Task: estimate the PBEsol result for ordered CdS₀.₂₅Te₀.₇₅ (Pmn2₁).
Answer: bulk elastic modulus 45 GPa

Q: What does MACE-MPA-0 (machine-learned potential) give for Mn₃IrRhSe₈ (Cm) (remark: not the ground state)?
A: The bulk elastic modulus is 40 GPa.